Q: What does r2SCAN give for B4PtSc [Pbam]?
A: The nearest neighbours (B–B) is 1.66 Å, the nearest neighbours (Pt–B) is 2.22 Å and the nearest neighbours (Sc–B) is 2.55 Å.

Q: What does r2SCAN give for BiF2O2Y [P-4m2]?
A: The nearest neighbours (Y–F) is 2.28 Å and the nearest neighbours (Bi–O) is 2.37 Å.

Q: What does r²SCAN+U give for FeLa3O6 [Cmc2_1]?
A: The nearest neighbours (Fe–O) is 1.89 Å and the nearest neighbours (La–O) is 2.34 Å.

Task: estimate the r2SCAN result for B2Ni8V [C2/m].
Answer: nearest neighbours (Ni–B) 2.00 Å and nearest neighbours (V–Ni) 2.33 Å

Q: What does r2SCAN give for AlCuLa [P-62m]?
A: The nearest neighbours (Cu–Al) is 2.64 Å and the nearest neighbours (La–Cu) is 3.02 Å.

Task: estimate the r2SCAN result for Ga2La3Zn3 [Cmcm].
Answer: nearest neighbours (Zn–Ga) 2.61 Å and nearest neighbours (La–Zn) 3.11 Å

Q: What does r²SCAN+U give for CrFMoO4 [P4/nmm]?
A: The nearest neighbours (Mo–O) is 1.76 Å, the nearest neighbours (Cr–O) is 1.95 Å and the nearest neighbours (Cr–F) is 1.97 Å.

Q: What does r2SCAN give for Ag3Al2Au8 [P2/m]?
A: The nearest neighbours (Au–Al) is 2.58 Å and the nearest neighbours (Ag–Au) is 2.81 Å.

Task: estimate the r2SCAN result for In2LaMg2Zn2 [R-3m].
Answer: nearest neighbours (Zn–In) 2.69 Å, nearest neighbours (Mg–In) 3.01 Å and nearest neighbours (La–Zn) 3.28 Å

Task: estimate the r2SCAN result for AsClF3Rb [P-1].
Answer: nearest neighbours (As–F) 1.76 Å, nearest neighbours (As–Cl) 2.87 Å and nearest neighbours (Rb–F) 2.89 Å

Task: estimate the r2SCAN result for Sr3Pt2Si4 [C2/m].
Answer: nearest neighbours (Pt–Si) 2.35 Å and nearest neighbours (Sr–Si) 3.31 Å

Task: estimate the r2SCAN result for Mg2Ta2FeCoIr2 [P-4m2].
Answer: nearest neighbours (Ta–Fe) 2.66 Å, nearest neighbours (Ta–Ir) 2.66 Å, nearest neighbours (Mg–Co) 2.67 Å and nearest neighbours (Mg–Ir) 2.67 Å

Task: estimate the r2SCAN result for BaMg3 [Fm-3m].
Answer: nearest neighbours (Ba–Mg) 3.41 Å and nearest neighbours (Mg–Mg) 3.41 Å

Task: estimate the r2SCAN result for H7Na3Si [C2/m].
Answer: nearest neighbours (Si–H) 1.58 Å and nearest neighbours (Na–H) 2.14 Å

Task: estimate the r²SCAN+rVV10 result for Br4Cl2Cs2Hf [C2/m].
Answer: nearest neighbours (Hf–Cl) 2.44 Å, nearest neighbours (Hf–Br) 2.62 Å and nearest neighbours (Cs–Br) 3.68 Å

Q: What does r2SCAN give for β-rubidium silanide?
A: The nearest neighbours (Si–H) is 1.53 Å and the nearest neighbours (Rb–H) is 2.95 Å.

Q: What does r²SCAN+rVV10 give for Br4Gd4Re [P4/ncc]?
A: The nearest neighbours (Gd–Re) is 2.89 Å and the nearest neighbours (Gd–Br) is 2.96 Å.

Task: estimate the r²SCAN+U+rVV10 result for C4H6MnO5 [Pna2_1].
Answer: nearest neighbours (H–O) 0.98 Å, nearest neighbours (H–C) 1.09 Å, nearest neighbours (C–O) 1.25 Å and nearest neighbours (Mn–O) 2.11 Å

Q: What does r2SCAN give for La6SnBi [P4/mmm]?
A: The nearest neighbours (La–La) is 3.55 Å, the nearest neighbours (La–Sn) is 3.55 Å and the nearest neighbours (La–Bi) is 3.57 Å.

Q: What does r2SCAN give for Ge2IrPtY [P4/nmm]?
A: The nearest neighbours (Pt–Ge) is 2.43 Å, the nearest neighbours (Ir–Ge) is 2.47 Å and the nearest neighbours (Y–Ge) is 3.18 Å.

Q: What does r2SCAN give for CuLaSi [P4/nmm]?
A: The nearest neighbours (Cu–Si) is 2.53 Å and the nearest neighbours (La–Cu) is 3.01 Å.

Task: estimate the r²SCAN+rVV10 result for C14H18CuIN4S2 [C2/c].
Answer: nearest neighbours (H–C) 1.08 Å, nearest neighbours (N–C) 1.32 Å, nearest neighbours (C–S) 1.75 Å, nearest neighbours (N–Cu) 1.97 Å and nearest neighbours (Cu–I) 2.53 Å

Task: estimate the r2SCAN result for AlOF [P21/c].
Answer: nearest neighbours (Al–O) 1.76 Å and nearest neighbours (Al–F) 1.77 Å

Q: What does r2SCAN give for Ag4AlAu [Cmmm]?
A: The nearest neighbours (Au–Al) is 2.81 Å and the nearest neighbours (Ag–Ag) is 2.82 Å.

Task: estimate the r2SCAN result for EuO5SiTi [C2/c].
Answer: nearest neighbours (Si–O) 1.64 Å, nearest neighbours (Ti–O) 1.87 Å and nearest neighbours (Eu–O) 2.36 Å

Q: What does r²SCAN+U give for MgMn4Ta4Nb4O24 [P1]?
A: The nearest neighbours (Nb–O) is 1.79 Å, the nearest neighbours (Ta–O) is 1.82 Å, the nearest neighbours (Mg–O) is 1.97 Å and the nearest neighbours (Mn–O) is 2.05 Å.

Q: What does r2SCAN give for K2IrCl4F2 [C2/m]?
A: The nearest neighbours (Ir–F) is 1.94 Å, the nearest neighbours (Ir–Cl) is 2.33 Å and the nearest neighbours (K–F) is 2.72 Å.

Q: What does r2SCAN give for Ga2Ru3W [P4/mmm]?
A: The nearest neighbours (Ru–Ga) is 2.58 Å and the nearest neighbours (W–Ru) is 2.65 Å.

Q: What does r2SCAN give for ZrFe4Zn8 [I4/mmm]?
A: The nearest neighbours (Fe–Zn) is 2.49 Å and the nearest neighbours (Zr–Zn) is 2.91 Å.

Task: estimate the r2SCAN result for wurtzstannite Cu2GeMnS4.
Answer: nearest neighbours (Ge–S) 2.24 Å, nearest neighbours (Cu–S) 2.28 Å and nearest neighbours (Mn–S) 2.40 Å

Q: What does r²SCAN+rVV10 give for Ca3AsBr2Cl [P4/mmm]?
A: The nearest neighbours (Ca–As) is 2.90 Å, the nearest neighbours (Ca–Br) is 2.90 Å and the nearest neighbours (Ca–Cl) is 2.90 Å.

Q: What does r²SCAN+rVV10 give for C10H8Br2CdN2 [C2/c]?
A: The nearest neighbours (H–C) is 1.08 Å, the nearest neighbours (N–C) is 1.33 Å, the nearest neighbours (N–Cd) is 2.35 Å and the nearest neighbours (Cd–Br) is 2.70 Å.